Simulation summary

Gd2Co7-type Th2Fe7 by r2SCAN meta-GGA => mean Th Bader volume 21.8 Å^3, mean Fe Bader volume 14.3 Å^3
InPO4·H2O (P-1) by r2SCAN meta-GGA => mean In Bader volume 11.4 Å^3, mean H Bader volume 1.5 Å^3, mean P Bader volume 2.8 Å^3, mean O Bader volume 15.1 Å^3
MnNi2 intermetallic (No. 141) by r2SCAN meta-GGA => mean Mn Bader volume 10.6 Å^3, mean Ni Bader volume 12.0 Å^3
La2Pt2Au intermetallic (No. 127) by r2SCAN meta-GGA => mean La Bader volume 20.6 Å^3, mean Pt Bader volume 25.2 Å^3, mean Au Bader volume 28.1 Å^3
GdAtCl2 (C2/m) by r2SCAN+rVV10 => mean Gd Bader volume 17.2 Å^3, mean At Bader volume 56.6 Å^3, mean Cl Bader volume 34.1 Å^3
potassium thallium neptunium bromide KTl2NpBr6 (No. 14) by r2SCAN+U => mean K Bader volume 22.2 Å^3, mean Tl Bader volume 34.2 Å^3, mean Np Bader volume 22.1 Å^3, mean Br Bader volume 42.7 Å^3
BaMgIn3 (I4mm) by r2SCAN meta-GGA => mean Ba Bader volume 30.6 Å^3, mean Mg Bader volume 9.8 Å^3, mean In Bader volume 36.0 Å^3
Ag2MgF4 (Cmmm) by r2SCAN meta-GGA => mean Ag Bader volume 20.0 Å^3, mean Mg Bader volume 4.4 Å^3, mean F Bader volume 13.9 Å^3
K2PmHoTe4 (P2/m) by r2SCAN+rVV10 => mean K Bader volume 22.2 Å^3, mean Pm Bader volume 20.6 Å^3, mean Ho Bader volume 17.7 Å^3, mean Te Bader volume 50.2 Å^3
C4H4O4 (Pc) by r2SCAN+rVV10 => mean C Bader volume 7.7 Å^3, mean H Bader volume 3.2 Å^3, mean O Bader volume 15.9 Å^3
MgV2O6 (magnesium metavanadate) (No. 4) by r2SCAN meta-GGA => mean Mg Bader volume 4.8 Å^3, mean V Bader volume 6.8 Å^3, mean O Bader volume 13.7 Å^3
CrOCl (chromium(III) oxychloride) (No. 59) by r2SCAN+U+rVV10 => mean Cr Bader volume 8.2 Å^3, mean O Bader volume 11.8 Å^3, mean Cl Bader volume 27.4 Å^3